cubic cesium tin triiodide [Pm3̄m, cubic] | r2SCAN | magnetic moment: 0.00 μB per atom
Pb2MoO5 [C2/m] | r2SCAN | electron effective mass: 1.09 electron masses
Cs₂SnO₃ (cesium stannate) [Cmcm, orthorhombic] | r2SCAN | calculated least direct gap: 3.25 eV
LiCaLaSe₃ [Cmcm, orthorhombic] | r²SCAN+rVV10 | magnetic moment: 0.00 μB per atom